Calculated properties

We ran PBEsol on La2BiTaO7 [C2221] and found that its heat of formation is -2.88 eV atom⁻¹.

We ran r²SCANh on KMoO2 [R-3m] and found that its heat of formation is -1.79 eV atom⁻¹.

When Mo2AlC [P-6m2] is calculated with r²SCAN, the heat of formation is -0.08 eV atom⁻¹.

When Cd4Ta2O9 [P-3c1] is calculated with r²SCAN, the heat of formation is -2.16 eV atom⁻¹.

When K4ZnAs2 [R-3m] is calculated with HSE06+D3, the heat of formation is -0.50 eV atom⁻¹.

We ran r²SCAN on HfTi2O6 [Fddd] and found that its heat of formation is -3.45 eV atom⁻¹.

We ran r²SCAN on double perovskite Sr2SmNbO6 and found that its heat of formation is -3.33 eV atom⁻¹.

We ran r²SCAN on Mg2CdAs2 [P63mc] (no spin) and found that its heat of formation is -0.56 eV atom⁻¹.